When the first intermediate in the aqueous cleavage of the Si-F bond of Si(OH)3-F by water (2 further explicit waters, in pure water, associative path; at this point: adduct) is calculated with ωB97M-V/SMD//B3LYP-D4, the Wiberg bond index of the Si–F bond to the leaving group is 0.52, the IAO charge on the central Si atom is 1.94 e and the IAO charge q(F) of the leaving atom is -0.64 e.